Computed values

Formula	Space group	System	Method	Result
orthorhombic SrAg2TiS4	I222, No. 23	(001) surface, Ag termination above 2 S	DFT (r2SCAN)	perpendicular relaxation of the outermost silver atoms away from the slab's central plane -0.20 Å
tetragonal PrPS4	I41/acd, No. 142	(213) surface, S (out of PS) termination above 2 S (out of Pr2S2), S (out of 3 S), 2 S (out of 3 S), 2 Pr (out of Pr2S2), P (out of PS) and P3S3	DFT (r2SCAN)	perpendicular relaxation of the outermost sulfur atoms away from the slab's central plane -0.43 Å
tetragonal LaGa2Al2	I4/mmm, No. 139	(112) surface, Ga termination above LaAl2	DFT (r2SCAN)	perpendicular relaxation of the outermost gallium atoms away from the slab's central plane 0.08 Å
cubic Ni3Sb4O6F6	I-43m, No. 217	(110) surface, a half-occupied layer of Ni2F2 termination above Sb	r2SCAN+U	perpendicular relaxation of the outermost fluorine atoms away from the slab's central plane 0.10 Å; perpendicular relaxation of the outermost nickel atoms away from the slab's central plane -0.25 Å
tetragonal MgHgZn2Se4	I-42m, No. 121	(001) surface, a half-occupied layer of Zn termination above 2 Se	r2SCAN+rVV10	perpendicular relaxation of the outermost zinc atoms away from the slab's central plane -1.22 Å
tetragonal silver zinc tin sulfide (Ag2ZnSnS4)	I-42m, No. 121	(101) surface, a half-occupied layer of Zn termination above S	DFT (r2SCAN)	perpendicular relaxation of the outermost zinc atoms away from the slab's central plane -1.19 Å
TiNiCuIn	F-43m	(110) surface, ending in TiNiCuIn over TiNiCuIn	DFT (r2SCAN)	perpendicular relaxation of the outermost titanium atoms away from the slab's central plane -0.06 Å; perpendicular relaxation of the outermost nickel atoms away from the slab's central plane -0.20 Å; perpendicular relaxation of the outermost copper atoms away from the slab's central plane -0.04 Å; perpendicular relaxation of the outermost indium atoms away from the slab's central plane 0.17 Å
trigonal strontium nickel niobate (Sr3NiNb2O9)	P-3m1, No. 164	(0001) surface, a half-occupied layer of Ni termination above SrO3	r2SCAN+U	perpendicular relaxation of the outermost nickel atoms away from the slab's central plane -0.47 Å